According to r²SCAN with spin–orbit coupling, n-type carriers in scandium sesquiselenide (space group R-3) (remark: The undoped crystal's own electrons and holes change the coefficient by 10 μV/K or more up to 10¹⁸ per cm³ at 900 K, and the second set's often at heavier doping and lower temperature too. Those values hang on the gap, and on giving electrons and holes the same relaxation time. r2SCAN usually makes a gap too narrow. HSE06 gives these bands a gap of 1.68 eV) has a maximum PF/τ at 300 K of 25 ×10¹⁰ W/(m K² s), a maximum PF/τ at 600 K of 34 ×10¹⁰ W/(m K² s) and a maximum PF/τ at 900 K of 38 ×10¹⁰ W/(m K² s).